First-principles data

compound, system, functional, remark, result
pristine iridium (111) substrate, "Cl atom (in Cl4W; bonded to W, and to Ir of the surface; one of 3 alike) of the adsorbed product of the step WCl5 → WCl4* + Cl*, surface coverage 0.98 nm⁻²", PBEsol ΔSCF on r²SCAN+rVV10 geometries, "its lab check passed, but had no case like this; the product may have lower forms", "binding energy of the Cl 2p3/2 photoemission line (zero at the Fermi level, calibrated using one measured line) 198.74 eV"
pristine copper (100) substrate, "Cl atom (bonded to 4 Cu of the surface) of reacted SiH2Cl2 (split into ClH2Si (on Cu) and Cl (on Cu)), surface coverage 0.99 nm⁻²", r²SCAN ΔSCF on r²SCAN+rVV10 geometries, "its lab check passed, but had no case like this; other products may be lower", "binding energy of the Cl 2p3/2 photoemission line (zero at the Fermi level, calibrated using one measured line) 198.72 eV"
clean (-111)-oriented monoclinic ZrO2 surface, "Cl atom (in CH3Cl2Si; bonded to Si, and to Zr of the surface; one of 2 alike) of reacted SiMeCl3 (split into CH3Cl2Si (on O and Zr) and Cl (on Zr)), surface coverage 0.75 nm⁻²", PBEsol ΔSCF on r²SCAN+rVV10 geometries, "its lab check passed, but had no case like this; other products may be lower", BE(Cl 2p3/2) relative to E_vac of the surface prior to adsorption (single-line experimental calibration) 205.33 eV
fluorinated m-HfO2(001) with 7.6 bridging F/nm², "Cl atom (in Cl3Si; bonded to Si; one of 2 alike) of reacted SiCl4 (split into Cl3Si (on Hf and O) and Cl (on Hf)), surface coverage 0.95 nm⁻²", r²SCAN ΔSCF on r²SCAN+rVV10 geometries, "its lab check passed, but had no case like this; one of several forms of this termination; the surface is metastable, as it has a lower form; other products may be lower", BE(Cl 2p3/2) relative to E_vac of the surface prior to adsorption (single-line experimental calibration) 205.62 eV
hydroxylated hexagonal La2O3(0001) surface at a coverage of 10.0 OH nm⁻², "Cl atom (bonded to Hf) of intact adsorbed HfCl4, surface coverage 0.83 nm⁻²", r²SCAN ΔSCF on r²SCAN+rVV10 geometries, "its lab check passed, but had no case like this; one of several forms of this termination; the surface is metastable, as it has a lower form; a bond of the surface opens; a little less sure, as it converged slowly", BE(Cl 2p3/2) relative to E_vac of the surface prior to adsorption (single-line experimental calibration) 201.58 eV
bare Ta(110), "Cl atom (bonded to 3 Ta of the surface; one of 3 alike) of reacted SiCl4 (split into ClSi (on Ta) and 3 × Cl (on Ta)), coverage 0.81 per nm²", r²SCAN ΔSCF on r²SCAN+rVV10 geometries, "its lab check passed, but had no case like this; other products may be lower", "binding energy of the Cl 2p3/2 photoemission line (zero at the Fermi level, calibrated using one measured line) 199.63 eV"
F-terminated Si(100)-(2×1) (one F per dimer atom), "Cl atom (bonded to Ta; Cl-Ta 2.37 Å; one of 4 alike) of intact adsorbed TaCl5, surface coverage 0.85 nm⁻²", PBEsol ΔSCF on r²SCAN+rVV10 geometries, "its lab check passed, but had no case like this", BE(Cl 2p3/2) relative to E_vac of the surface prior to adsorption (single-line experimental calibration) 204.69 eV
HfO2/Ge(001) stack, added Cl atom (bonded to 1 Ge at 2.11 Å; 0.9 Å into the amorphous HfO2 from the interface) at a Ge dangling bond (backed by two Ge and one O) with added Cl (charge 0; 0.1 Å into the amorphous HfO2 from the interface) in a stack, r²SCAN ΔSCF on HSE06 geometries, atoms' shifts narrowly missed their lab check; one small model of the interface, Ge-VBM-referenced Cl 2p3/2 binding energy E_b with single-line calibration to experiment 198.55 eV
hydroxyl-covered anatase TiO2(001) with a terminal OH density of 4.7 × 10¹⁴ cm⁻², "Cl atom (in Cl3Zr; bonded to Zr; accepting an H bond from O; one of 3 alike) of the adsorbed product of the step O-H* + ZrCl4 → O-ZrCl3* + HCl, surface coverage 0.78 nm⁻²", PBEsol ΔSCF on r²SCAN+rVV10 geometries, "its lab check passed, but had no case like this; the real surface's full reconstruction is left out; the product may have lower forms", BE(Cl 2p3/2) relative to E_vac of the surface prior to adsorption (single-line experimental calibration) 204.15 eV
bare Pnma-NiSi(010) (shortest cell edge along b), "Cl atom (bonded to Ga, and to Ni of the surface) of intact adsorbed GaCl3, surface coverage 0.89 nm⁻²", RPBE ΔSCF on r²SCAN+rVV10 geometries, "its lab check passed, but had no case like this; the thin slab distorts; the surface is metastable, as it has a lower form; partly dissociated, with a bond stretched by over 18%; at best metastable, as a reacted form is lower", "binding energy of the Cl 2p3/2 photoemission line (zero at the Fermi level, calibrated using one measured line) 198.58 eV"
pristine tungsten (110) substrate, "Cl atom (bonded to Si) of intact adsorbed SiCl4, surface coverage 0.88 nm⁻²", r²SCAN ΔSCF on r²SCAN+rVV10 geometries, "its lab check passed, but had no case like this; at best metastable, as a reacted form is lower; a charge-transfer final state, so the main line may lie higher", "binding energy of the Cl 2p3/2 photoemission line (zero at the Fermi level, calibrated using one measured line) 200.77 eV"
"hydroxylated α-cristobalite SiO2(101) (single silanols, 4.9 OH/nm²)", "Cl atom (in ClHSSb; bonded to Sb) of the adsorbed product of the step O-SbCl2* + H2S → O-SbCl(SH)* + HCl (earlier: SbCl3 binds at O-H and loses Cl as HCl), surface coverage 0.61 nm⁻²", HSE06 ΔSCF on r²SCAN+rVV10 geometries, "its lab check passed, but had no case like this; the product may have lower forms; less sure, as electrons probably drifted into a level that the hole pulls down", BE(Cl 2p3/2) relative to E_vac of the surface prior to adsorption (single-line experimental calibration) 204.76 eV